formula & space group & system & functional & remark & result \\
\hline
(0001) surface of ruthenium with every fcc hollow occupied by one hydrogen atom & - & N atom (in a molecule with no bond to the surface; bonded to 2 C and Si) of intact adsorbed SiMe3(NMe2), surface concentration Γ = 0.99 nm⁻² & PBEsol ΔSCF on r2SCAN+rVV10 geometries & its lab check passed, but had no case like this; the hole is probably overscreened in this small cell & E$_B$(N 1s) (E$_F$ = 0, calibrated to one experimental line) 397.99 eV \\
ordered AlSb$_{0.75}$As$_{0.25}$ & #215 & titanium on the aluminum site, chemically ordered alloy & r2SCAN+rVV10 with HSE06 band edges & this method missed its lab check & maximum stable charge state 1 e; lower limit of the stable charge states -1 e \\